DFT results

initially bare tetragonal SrTiO3(001), TiO2-ended, after adsorbing 2.5 HCl per nm² (1.21 nm² cell) was studied in r²SCAN+rVV10 (remark: from a provisional projection), where its baseline mean ICOHP per surviving Ti–O back bond, prior to modification, surface Ti that goes on to bond 1 added Cl equals -4.84 eV and its final-state average ICOHP of the unbroken back bonds to O of surface Ti atoms having 1 added Cl neighbours equals -4.03 eV. Within r²SCAN+rVV10, the α-cristobalite SiO2(101) surface, reconstructed and NH2-decorated, after 0.6 HF/nm² have adsorbed (1.63 nm² supercell) (remark: from a provisional projection; the surface is metastable, as it has a lower form) is found to have a baseline mean ICOHP per surviving Si–O back bond, prior to modification, surface Si that goes on to bond 1 added F of -8.91 eV and a final-state average ICOHP of the unbroken back bonds to O of surface Si atoms having 1 added F neighbours of -9.21 eV. initially bare rutile GeO2(110), after adsorbing 0.9 HBr per nm² (1.07 nm² cell) was studied in r²SCAN+rVV10 (remark: from a provisional projection; sensitive to the slab's thickness), where its baseline mean ICOHP per surviving Ge–O back bond, prior to modification, surface Ge that goes on to bond 1 added Br equals -6.25 eV and its final-state average ICOHP of the unbroken back bonds to O of surface Ge atoms having 1 added Br neighbours equals -5.23 eV. a rutile-type SnO2(110) slab with 2.3 HF per nm² adsorbed on its originally bare surface (1.29 nm² supercell) was studied in r²SCAN+rVV10 (remark: from a provisional projection; sensitive to the slab's thickness), where its baseline mean ICOHP per surviving Sn–O back bond, prior to modification, surface Sn that goes on to bond 1 added F equals -5.00 eV and its final-state average ICOHP of the unbroken back bonds to O of surface Sn atoms having 1 added F neighbours equals -4.43 eV. Within r²SCAN+rVV10, the surface formed by adsorbing HBr on bare Cu2O(111) at an areal density of 7.3 nm⁻² (1.24 nm² supercell) (remark: a rebuilt layer, which a real surface needn't reach; from a provisional projection) is found to have an average ICOHP of the intact Cu–O back bonds before surface modification (lifted surface Cu bonded to 3 added Br) of -3.28 eV and an avg. intact Cu-O back-bond ICOHP (after modification, lifted surface Cu bonded to 3 added Br) of -1.33 eV. initially bare m-WO3(001) after substitution of 0.9 O/nm² by 2 Cl per O removed (1.08 nm² supercell) was studied in r²SCAN+rVV10 (remark: from a provisional projection), where its baseline mean ICOHP per surviving W–O back bond, prior to modification, surface W that goes on to bond 1 added Cl equals -6.62 eV and its final-state average ICOHP of the unbroken back bonds to O of surface W atoms having 1 added Cl neighbours equals -6.85 eV.